First-principles data

- reaction Ir(acac)(CO)2* → Ir(CH3C(O)CC(CH3)O)(CO)2* + H* on Ir(111), acac: acetylacetonate: RPBE//rev-vdW-DF2 activation energy (E_a) relative to the adsorbed reactant state 1.53 eV, E_TS − E(gas-phase reactant) 0.57 eV